We ran r2SCAN + SOC on BiLa2N [No. 129] (structure optimized with r2SCAN) (remark: without dispersion, so weakly bound layers or chains may lie too far apart; its Fermi surface is small, so slight doping could change this greatly; it has a gap, or nearly one, in some functional, so may be no metal) and found that its average carrier speed at the Fermi level is 3.05 ×10⁵ m/s. When interstitial F in wurtzite GaN [P63mc] (in the growth that favours it most, with chemical potentials relative to the elements of -3.79 eV for F) is calculated with r2SCAN with HSE06 band edges (remark: a lower state may be missing; not checked against measurements), the formation energy E_f of the defect with charge +1 for a Fermi level at the top of the valence band is 4.34 eV, the formation energy E_f of the defect with charge -1 for a Fermi level at the top of the valence band is 5.63 eV and the energy of defect formation with the Fermi level at the gap centre is 4.02 eV.